formula	space group	case	experimental value	method	remark	result
MoRu6	-	(001) surface slab, ~12 Å thick ({210} of the parent cubic lattice)	-	r²SCAN	-	density of states within about 0.2 eV of the Fermi energy 1.102 states/eV per atom
CrCu8 (110) surface	I4/mmm, No. 139	10.8 Å slab	-	HISS	-	density of states within about 0.2 eV of the Fermi energy 0.240 states/eV per atom; spin polarisation near the Fermi level -9.38 %
Mg3Pd3Ga2	Cmcm	(001) surface, 19.6 Å film	-	HSE	-	density of states within about 0.2 eV of the Fermi energy 0.281 states/eV per atom
Sc4Ir2Si	R-3m, No. 166	-	-	r2SCAN+SOC	-	density of states within about 0.2 eV of the Fermi energy 0.396 states/eV per atom
TiSnSe4	C2/m	sheet, 1 layer	-	HSE12	-	density of states within about 0.2 eV of the Fermi energy 0.147 states/eV per atom
HfNb3C2N2 (010) surface	Cm, No. 8	7.7 Å slab	-	r2SCAN+SOC	-	density of states within about 0.2 eV of the Fermi energy 0.439 states/eV per atom
Mg6InBi5 (010) surface	P-1, No. 2	6.5 Å slab	-	BEEF-vdW	-	density of states within about 0.2 eV of the Fermi energy 0.350 states/eV per atom
MgZrSn (001) surface	P4/nmm, No. 129	7.8 Å slab	-	GGA-PBEsol	-	density of states within about 0.2 eV of the Fermi energy 0.851 states/eV per atom
NbNi2Al5 (100) surface	I4/mmm, No. 139	9.8 Å slab	-	HSE	doubtful	density of states within about 0.2 eV of the Fermi energy 0.244 states/eV per atom
USb	Pm-3m	-	USb (NaCl type, Fm-3m): ordered moment 2.8 μB (for U)	GGA-PBEsol	-	density of states within about 0.2 eV of the Fermi energy 2.423 states/eV per atom; mean Fermi velocity ⟨vF⟩ 1.200 10⁵ m/s; spin polarisation near the Fermi level 82.48 %; maximum site-projected spin moment 2.347 μ_B
MnP-type nickel monosilicide (001) surface	-	8.3 Å slab	-	GGA-PBEsol	-	density of states within about 0.2 eV of the Fermi energy 0.452 states/eV per atom
Ti3MoIr	Cmcm, No. 63	-	-	GGA-PBEsol	-	density of states within about 0.2 eV of the Fermi energy 1.001 states/eV per atom; VRH shear modulus G 80.48 GPa; Young's modulus E in the Hill approximation 210.9 GPa; ν_VRH 0.310; isotropic aggregate VP 5.541 km s⁻¹; transverse sound velocity vt of the polycrystalline aggregate 2.907 km s⁻¹